Simulation summary

| formula | symmetry | case | theory | remark | result |
|---|---|---|---|---|---|
| RhAl | Pm-3m | Ca on Al's site, rich limits set by the pure elements or spontaneous vacancies, ignoring other compounds | RPBE on r2SCAN geometries | not checked against measurements | solution energy (Rh-rich, Ca from bulk Ca) 0.20 eV; solution energy (Al-rich, Ca from bulk Ca) 1.78 eV |
| orthorhombic dimolybdenum carbide | Pbcn | Mg incorporated on the Mo sublattice, rich limits set by the pure elements or spontaneous vacancies, ignoring other compounds | PBEsol on r2SCAN geometries | not checked against measurements | solution energy (Mo-rich, Mg from bulk Mg) 0.88 eV; solution energy (C-rich, Mg from bulk Mg) 0.57 eV |
| orthorhombic molybdenum mononitride | Pnma | Be incorporated on the Mo sublattice, rich limits set by the pure elements or spontaneous vacancies, ignoring other compounds | optB86b-vdW on r2SCAN geometries | not checked against measurements; the perfect host can distort, which makes this less sure | solution energy (Mo-rich, Be from bulk Be) 0.42 eV; solution energy (N-rich, Be from bulk Be) -0.65 eV |
| orthorhombic titanium monosilicide | Pnma | K incorporated on the Si sublattice, rich limits set by the pure elements or spontaneous vacancies, ignoring other compounds | PBEsol on r2SCAN geometries | not checked against measurements | solution energy (Ti-rich, K from bulk K) 5.11 eV; solution energy (Si-rich, K from bulk K) 6.81 eV |
| hexagonal Ti₂AlN | P6₃/mmc | Ga incorporated on the Al sublattice | PBEsol on r2SCAN geometries | not checked against measurements | solution energy (against bulk Ga and bulk Al) -0.19 eV |
| cubic trinickel silicide | Pm3̄m | interstitial Os | optB86b-vdW on r2SCAN geometries | not checked against measurements; it pushes an atom of Ni off its site | solution energy (against bulk Os) 4.52 eV |
| orthorhombic titanium disilicide | Cmcm | W incorporated on the Si sublattice, the lowest of the inequivalent sites, rich limits set by the pure elements or spontaneous vacancies, ignoring other compounds | PBEsol on r2SCAN geometries | not checked against measurements | solution energy (Ti-rich, W from bulk W) 0.99 eV; solution energy (Si-rich, W from bulk W) 1.99 eV |
| amorphous As2Se3 | - | one HF molecule, at one cell's lowest site, centred 2.92 Å from the nearest atom of the undisturbed glass, closest contact H to Se 2.23 Å | rev-vdW-DF2 on r2SCAN+rVV10 geometries | not checked against measurements; a learned potential made the glass | solution energy (from the free gas, negative if bound) -0.49 eV |
| hexagonal osmium | P6₃/mmc | Ta substitutional | DFT-r2SCAN | not checked against measurements | solution energy (against bulk Ta) -0.77 eV |
| Ti2N | P42/mnm | Sb on N's site | PBEsol on r2SCAN geometries | not checked against measurements | solution energy (against bulk Sb and N2) 9.09 eV |
| Ti5Si3 | P63/mcm | Br trapped at a vacancy of Ti, the lowest of the inequivalent Ti sites, Br next to 5 Ti and 3 Si, including the vacancy's formation, Br taken from Br2 gas, removed Ti referred to the pure element | r2SCAN+rVV10 on rescaled r2SCAN geometries | not checked against measurements | solution energy (without zero-point energy) 2.14 eV; solution energy (with zero-point energy from r2SCAN) 2.17 eV |
| interstitial Ta in amorphous Si₃N₄ | - | charge +2, Fermi level at mid-gap, mean over cells' lowest sites | DD-PBE0 on r2SCAN geometries | not checked against measurements; a learned potential made the glass; the guest binds to a flaw of the glass in some cells | solution energy (against a free Ta atom) -5.90 eV |
| an extra Bi atom in hydrogenated amorphous silicon nitride (SiN:H) with 20% H | - | charge +1, Fermi level at mid-gap, mean over cells' lowest sites | HSE06 on r2SCAN geometries | not checked against measurements; the glass is a bond-switching model; the guest binds to a flaw of the glass in some cells | solution energy (against a free Bi atom) 0.33 eV |
| Ta4N5 | I4/m | B trapped at a vacancy of Ta, B next to 3 N, including the vacancy's formation, B taken from α-rhombohedral B, removed Ta referred to the pure element | PBEsol on rescaled r2SCAN geometries | not checked against measurements | solution energy (without zero-point energy) 3.32 eV |
| amorphous TiSi2O6 | - | one CO2 molecule, at one cell's lowest site, centred 3.13 Å from the nearest atom of the undisturbed glass, closest contact O to Ti 2.54 Å | r2SCAN+rVV10 | not checked against measurements; a learned potential made the glass; for the intact gas, which may also react with the glass | solution energy (from the free gas, negative if bound) -0.62 eV; zero-point correction to the solution energy 0.03 eV |
| an extra Ga atom in amorphous Ir45Ta55 | - | relaxed from the largest voids, mean over sites | PBEsol on r2SCAN geometries | not checked against measurements; a learned potential made the glass | solution energy (against bulk Ga) -0.35 eV; solution energy at the easiest hop's saddle (against bulk Ga) 1.07 eV |
| orthorhombic rhodium silicide | Pnma | Hf incorporated on the Si sublattice, rich limits set by the pure elements or spontaneous vacancies, ignoring other compounds | RPBE on r2SCAN geometries | not checked against measurements | solution energy (Rh-rich, Hf from bulk Hf) -0.35 eV; solution energy (Si-rich, Hf from bulk Hf) 1.23 eV |
| an extra Fe atom in hydrogenated amorphous silicon nitride (SiN:H) with 20% H | - | charge 0, mean over cells' lowest sites | PBEsol on r2SCAN geometries | not checked against measurements; the glass is a bond-switching model; the glass settled further in some cells; the guest binds to a flaw of the glass in some cells; this method may prefer other sites | solution energy (against bulk Fe) 1.95 eV; solution energy (against a free Fe atom) -3.71 eV |
| RuAl | Pm-3m | Cd on Ru's site | DFT-r2SCAN | not checked against measurements | solution energy (against bulk Cd and bulk Ru) 0.97 eV |
| interstitial In in amorphous Zn₂SiO₄ | - | charge +1, Fermi level at mid-gap, mean over cells' lowest sites | r2SCAN+rVV10 on r2SCAN geometries | not checked against measurements; a learned potential made the glass | solution energy (against bulk In) -0.58 eV; solution energy (against a free In atom) -3.23 eV |
| cubic zirconium monocarbide | Fm3̄m | O bound to the Zr vacancy, O next to 5 Zr, host C displaced off the lattice sites, including the vacancy's formation, O taken from H2O with release of H2, removed Zr referred to the pure element | DFT-r2SCAN | not checked against measurements | solution energy (without zero-point energy) 4.80 eV; solution energy (with zero-point energy) 4.56 eV |
| Pd2Si | P-62m | interstitial B, most stable site, B next to 2 Si and 3 Pd, B taken from B2H6 with release of H2 | DFT-r2SCAN | not checked against measurements | solution energy (without zero-point energy) 1.13 eV; solution energy (with zero-point energy) 0.77 eV |
| cubic nickel monoaluminide | Pm3̄m | Ir incorporated on the Ni sublattice, rich limits set by the pure elements or spontaneous vacancies, ignoring other compounds | PBEsol on r2SCAN geometries | not checked against measurements | solution energy (Ni-rich, Ir from bulk Ir) -0.31 eV; solution energy (Al-rich, Ir from bulk Ir) -1.43 eV |
| cubic ruthenium monosilicide | Pm3̄m | Y incorporated on the Ru sublattice | RPBE on r2SCAN geometries | not checked against measurements; may not be converged with the cell's size | solution energy (against bulk Y and bulk Ru) 3.39 eV |
| hexagonal niobium disilicide | P6₂22 | Sn incorporated on the Nb sublattice | RPBE on r2SCAN geometries | not checked against measurements | solution energy (against bulk Sn and bulk Nb) 5.10 eV |
| scandium interstitial in methylated silica glass (SiCOH) with two methyls per three silicon atoms | - | charge +2, Fermi level at mid-gap, mean over cells' lowest sites | DD-PBE0 on r2SCAN geometries | not checked against measurements; the glass is a bond-switching model | solution energy (against a free Sc atom) -4.01 eV |
| hexagonal vanadium mononitride | P6̄m2 | Ag incorporated on the N sublattice | PBEsol on r2SCAN geometries | not checked against measurements | solution energy (against bulk Ag and N2) 12.06 eV |
| MoP | P-6m2 | Ag on Mo's site | PBEsol on r2SCAN geometries | not checked against measurements | solution energy (against bulk Ag and bulk Mo) 3.31 eV |
| tetragonal niobium trialuminide | I4/mmm | He bound to the Al vacancy, the lowest of the inequivalent Al sites, He next to 4 Nb and 8 Al, including the vacancy's formation, He taken from He gas, removed Al referred to the pure element | RPBE on rescaled r2SCAN geometries | not checked against measurements | solution energy (without zero-point energy) 3.66 eV; solution energy (with zero-point energy from r2SCAN) 3.72 eV |
| interstitial Be in amorphous NbN | - | relaxed from the largest voids, mean over sites | RPBE on r2SCAN geometries | not checked against measurements; a learned potential made the glass; the glass settled further at some sites | solution energy (against bulk Be) -0.15 eV |
| interstitial Na in amorphous Ti₄₇N₃₃O₂₀ | - | relaxed from the largest voids, mean over sites | PBEsol on r2SCAN geometries | not checked against measurements; a learned potential made the glass | solution energy (against bulk Na) 0.45 eV |
| hexagonal hafnium diboride | P6/mmm | Mg incorporated on the Hf sublattice, rich limits set by the pure elements or spontaneous vacancies, ignoring other compounds | RPBE on r2SCAN geometries | not checked against measurements; may not be converged with the cell's size | solution energy (Hf-rich, Mg from bulk Mg) 2.50 eV; solution energy (B-rich, Mg from bulk Mg) -0.43 eV |